compound & symmetry & system & functional & result \\
\hline
K-Pt compound K$_{2}$Pt & P6$_{3}$/mmc, hexagonal & - & r2SCAN+rVV10 & average volume per atom 28.7 Å³/atom \\
cesium copper fluoride (CsCuF$_{5}$) & Cmc2$_{1}$, orthorhombic & - & r2SCAN & maximum magnetic moment on an individual atom 0.49 Bohr magnetons; spontaneous magnetization 0.10 T; magnetic energy difference ΔE = E$_{other}$ − E$_{FM}$ (lowest-energy other order) 0.0 meV per magnetic atom \\
AgIrF8 & P4/nmm & - & PBE & average volume per atom 23.3 Å³/atom \\
CdTiO3 & R3c & gap: HSE06, wavelength: 589, thickness: 500 & an independent-particle absorption spectrum (r2SCAN, shifted to HSE06's gap) & Abbe number (ν$_{d}$) 20.8 \\
Li$_{3}$NiOF$_{3}$ & P4/mmm, tetragonal & - & r2SCAN+U & magnetization M 0.00 μB/atom \\
ScZnAsS & P6$_{3}$mc, hexagonal & - & r2SCAN & magnetization M 0.00 μB/atom \\
MgNiP$_{2}$S$_{6}$ & C2/m, monoclinic & - & r2SCAN+rVV10 & magnetization M 0.00 μB/atom \\
cesium sodium telluride (Cs$_{6}$Na$_{2}$Te) & Fm-3m, cubic & - & PBE & ρ 2.04 g/cm³; energy above the convex hull of competing phases 56 meV per atom; cohesive energy 1.28 eV/atom; density of states at the Fermi energy 0.66 per eV per atom \\